BaScO$_6$I (P312) | SevenNet-0 (machine-learned potential) | volume: 16.3 Å³/atom
BaGaSiF (P4/nmm) | DFT (LDA) | volume: 20.5 Å³/atom